First-principles data

Crystal, Space group, System, Theory, Remark, Result
pristine NiSi(010) in the Pnma setting with b as the smallest lattice parameter, -, "surface Si atom (bonded to 4 Ni and Si, and to Zn of the adsorbate; 0.1 Å below the adsorbate-free surface's top heavy atom) beside intact adsorbed ZnEt2, surface coverage 0.44 nm⁻²", r2SCAN+rVV10, "the thin slab distorts; the surface is metastable, as it has a lower form; at best metastable, as a reacted form is lower", shortest Si-Ni bond distance 2.22 Å; longest Si–Ni bond length 2.33 Å; bond length d(Si-Si) 2.50 Å; interatomic distance of the Si-Zn bond (substrate to adsorbate) 2.51 Å
"(0001) face of wurtzite-structure ZnO after hydroxylation, carrying 5.6 OH bridges per nm²", -, "Si atom (in C6H16NSi; bonded to 2 H and N, and to O of the surface) of reacted SiH3(NiPr2) (split into C6H16NSi (on O) and H (on Zn)), surface coverage 0.92 nm⁻²", PBEsol ΔSCF on r2SCAN+rVV10 geometries, "its lab check passed, but had no case like this; the slab has an unscreened polarization field; the slab's own field lowers the top's lines by roughly 0.2 eV against the substrate's; other products may be lower", "Si 2p3/2 core ionization energy (relative to the vacuum level of the surface with no adsorbate, calibrated using one experimental peak) 104.25 eV"
bare W(110), -, "ordered monolayer of the phosphonic acid C6H2F5O3P (R-PO(OH)2 → RPO3H* + ½ H2, R = pentafluorophenyl), 2.83 molecules per nm², 1 per cell", rev-vdW-DF2, -, mean number of adsorbate–substrate bonds 3 per molecule; average O(molecule)–W(surface) bond distance 2.26 Å
amorphous In-Ga-Zn oxide (In:Ga:Zn = 1:3:6), -, "Zn atom (bonded to 4 O; 3.79 Å from the defect) at an O vacancy holding one H (charge +1; as H on metal; the missing O was bonded to 1 In, 1 Ga and 2 Zn; nearest metals Zn at 1.9 Å, Zn at 2.0 Å, Ga at 2.4 Å, In at 2.4 Å and Zn at 2.9 Å)", r2SCAN, such values missed their lab check; a learned potential made the glass, ⁶⁷Zn C_Q 23.8 MHz; quadrupolar asymmetry 0.56
CH3OH(ads) → CH3O(ads) + H(ads) on Mo(110) at a Cl precoverage of 5.3 nm⁻², -, 1.12 nm² surface supercell, r2SCAN+rVV10//rev-vdW-DF2, not checked against measurements, reaction energy with each species adsorbed separately -1.38 eV
pre-reaction complex of the gas-phase protolysis Sc(OH)Cl2 + H2O → Sc(OH)2Cl + HCl, -, in the singlet electronic state, PW6B95-D3(BJ)//ωB97X-D3(BJ), not checked against measurements, 298 K enthalpy referenced to the isolated reactants -105.7 kJ mol⁻¹
C interstitial near the amorphous HfO2/amorphous In3GaZn2O8 interface, -, "0.9 Å into the amorphous In3GaZn2O8 from interface 2, bonded to 3 O at charge +4, bonded to 1 In + 2 O at charge +2", HSE06, one site in one model; its depth differs with its charge, "integrated spin density in charge state +4 0.00 μ_B; d_min of the C atom (bond to O, q = +4) 1.247 Å; IAO-based partial atomic charge on C at total charge +4 0.75 e"
pristine fcc Cu, -, "minimal cell that admits no slip, under tension along the (771) plane normal at 0 K, no transverse strain or shear, positive stress means tension", r2SCAN, -, tensile stress at 18% strain 20.2 GPa; tensile stress at 21% strain 21.1 GPa; tensile stress at 24% strain 21.7 GPa; tensile stress at 27% strain 21.9 GPa; tensile stress at 30% strain 21.9 GPa; tensile stress at 30.75% strain 21.9 GPa
a-InGaZnO (In:Ga:Zn = 2:1:2), -, "In atom (bonded to 6 O at 2.10 to 2.50 Å), defect-free, melt-quenched sample 7", LAK on r2SCAN geometries, "such values missed their lab check, which had only other elements; a learned potential made the glass; the sign means little, as η is near 1", ¹¹⁵In quadrupolar coupling constant C_Q 143 MHz
the reaction Al(CH3)(Cp)* → Al(CH3)* + (Cp)* on Al/Ir-terminated IrAl(110), -, -, harmonic transition-state theory on r2SCAN+rVV10//rev-vdW-DF2, "the same calculation in rev-vdW-DF2 missed its lab check on barriers; an adsorbate's ring lies on the surface, and has nearly left its metal", log₁₀ of the forward rate constant k_f (s⁻¹) at 200 °C 7.8; log₁₀ of the forward rate constant k_f (s⁻¹) at 300 °C 8.8; log₁₀ of the forward rate constant k_f (s⁻¹) at 400 °C 9.5
4H-SiC, P63mc, "Ga_Si-Ga_Si pair, 4H, charge -1, S = 1/2, two hexagonal Si sites, approx. Cs symmetry", r2SCAN on HSE06 geometries, -, net spin magnetization summed over all C sites 0.92 electrons; net spin magnetization summed over all Ga sites 0.05 electrons; net spin magnetization summed over all Si sites 0.03 electrons
amorphous ternary oxide containing indium and zinc in a mole ratio of 1 to 2, -, "O atom (bonded to 4 In at 2.06 to 2.25 Å), defect-free, melt-quenched sample 6", r2SCAN with semicore states, such values missed their lab check; a learned potential made the glass, ¹⁷O quadrupole coupling C_Q (eQV_zz/h) -2.80 MHz
geminal-silanol-terminated α-quartz SiO2(0001) (9.7 OH nm⁻²), -, "etch step (*O)SiF3 + SF4(g) → *OSF3 + SiF4(g) (SF4 breaking the last Si-O back bond; once the site has reacted with 1 HF), 1.44 nm² supercell", RPBE//r2SCAN+rVV10, not checked against measurements; a better way to the gas may need less, E_des of the gaseous product -0.62 eV
reaction Rh(CH3)(PF3)2* + H* → Rh(PF3)2* + CH4* on the Rh(100) surface, -, -, harmonic transition-state theory on optB88-vdW//rev-vdW-DF2, "the same calculation in rev-vdW-DF2 missed its lab check on barriers; a ligand is bound by another atom than usual; the barrier may be far too high, as the path may not begin at the reactant's lowest pose", log10 of the reverse reaction rate per site in s⁻¹ at unit coverages and 300 °C 5.3
monoclinic ZrO2, -, "C_O-C_O pair, charge -1, spin 1/2, on the O site with 4 Zr at a mean 2.21 Å and the O site with 3 Zr at a mean 2.09 Å, about C1 symmetry, nucleus: Zr with 6 O at 2.08 to 2.29 Å and 1 C at 2.38 Å, 3.72 Å from the atom with the most spin", HSE06, not checked against measurements; this charge is never the stable one, quadrupolar coupling constant of ⁹¹Zr -33.6 MHz; η_EFG 0.77
amorphous In-Zn oxide (In:Zn = 2:1), -, "O atom (bonded to 3 In and 1 Zn; 3.42 Å from the defect) at interstitial H (charge -1; as a hydroxyl; nearest metals Zn at 2.2 Å, In at 2.3 Å, In at 2.4 Å, In at 2.6 Å and Zn at 2.7 Å)", r2SCAN, "such values missed their lab check; a learned potential made the glass; it may ionize in a larger cell; metals trap two of the electrons, and in HSE06 such forms are almost never as stable as charge +1; includes a lasting rearrangement of the glass", ¹⁷O quadrupole coupling C_Q (eQV_zz/h) 2.40 MHz; quadrupolar asymmetry 0.73
normal As–As bond in the vicinity of the GaAs(001)/Al2O3 interface (GaAs with As termination), -, "1.5 Å into the GaAs from interface 2, the lower As-terminated (001) face of GaAs against Al2O3, total charge 0, reaction: among the atoms of As-As + H2, a step that breaks As-As, As-H, As-H, O-Al and Al-H and forms As-H, As-H and As-H", r2SCAN, one path at one site in one model; not checked against measurements, E_FS − E_IS -0.32 eV
amorphous ternary oxide containing indium and zinc in a mole ratio of 5 to 1, -, "O atom (bonded to 3 In; 2.81 Å from the defect) at interstitial H (charge -1; as H on metal; nearest metals Zn at 1.7 Å, In at 2.0 Å, Zn at 2.5 Å, Zn at 3.2 Å and In at 3.3 Å)", r2SCAN, "not checked against measurements; a learned potential made the glass; usually not the lowest form at this charge; without the cell's charged background, about 0.2 eV higher per unit of positive charge; with the core hole its sign may differ", "initial-state oxygen 1s core-electron binding energy minus its mean value in the film without defects -0.31 eV; O 1s binding energy shift without final-state effects, relative to the same atom in the absence of the defect -0.12 eV"
adsorbed W atom on the Si termination of C11b WSi2(112), -, surface atoms displaced to the lowest-energy structure found in the as-cut cell, PBEsol, the same calculation in r2SCAN missed its lab check on pure metals' adatoms; its lowest form is W on Si's site plus Si adatom; a lower path may exist; may depend on the cell's size; this form of the face wouldn't be stable in equilibrium; may not be converged with the cell's size, "diffusion activation energy parallel to [11-1], including the defect formation energy, for the stoichiometric crystal at 300 °C 4.02 eV; diffusion activation energy Q = E_f + E_m across [11-1], stoichiometric crystal at 300 °C 3.78 eV"
a free-standing (100) film of 8 cation layers cut from tetragonal (P42/nmc) Hf0.5Zr0.5O2, -, "indexed on a 3.6 × 3.6 × 5.2 Å cell, Hf and Zr in alternate planes, bare", r2SCAN+rVV10, not checked against measurements; it may have no barrier to the lower form; only metastable, "surface stress along the 5.18 Å cell edge (tensile positive) 1.56 N/m; transverse surface stress (90° to the 5.18 Å cell axis, tensile > 0) 8.83 N/m; magnitude of the surface shear stress along the 5.18 Å cell edge 0.10 N/m"
luzonite Ga3AlAs4, P-43m, "Sn on Al's site, an ordered alloy", DD-RSH-CAM + a hydrogenic model with r2SCAN's band mass, this method missed its lab check, (0/+1) charge transition level above the VBM 1.89 eV; (0/+1) charge transition level below the CBM 0.00 eV
a-InGaZnO (In:Ga:Zn = 1:2:1), -, "O atom (bonded to 1 In, 1 Ga and 1 Zn; 3.10 Å from the defect) at an O vacancy holding one H (charge +1; as H on metal; the missing O was bonded to 2 In, 1 Ga and 1 Zn; nearest metals Zn at 2.0 Å, In at 2.2 Å, In at 2.3 Å, Ga at 2.5 Å and In at 3.3 Å)", LAK on r2SCAN geometries, such values missed their lab check; a learned potential made the glass, ¹⁷O quadrupole coupling C_Q (eQV_zz/h) 2.49 MHz
Co(CH2CHCH)(CO)3–H bond-breaking step Co(CH2CHCH2)(CO)3* → Co(CH2CHCH)(CO)3* + H* on Si-terminated CoSi2(111) with 5.4 CH3 nm⁻² preadsorbed, -, 1.49 nm² surface supercell, optB88-vdW//rev-vdW-DF2, the same calculation in rev-vdW-DF2 missed its lab check on clean surfaces' barriers; the surface itself rearranges; it binds differently on the clean surface, "TS energy shift, covered minus clean surface, gas-referenced 0.10 eV"
InAl3As4, P-43m, "Cr on In's site, an ordered alloy", DD-RSH-CAM, this method missed its lab check on levels, "E_ZPL (electron capture, initial charge 0) 1.56 eV; reorganization energy for electron capture by the q = 0 defect 0.21 eV; average phonon energy for electron capture in charge state 0 31 meV; lower bound on the HR factor for electron capture at charge 0 6.7; classical NMP barrier (e⁻ capture, initial charge state 0) 2.23 eV; peak photon energy emitted if electron capture by the 0 charge state is radiative 1.35 eV"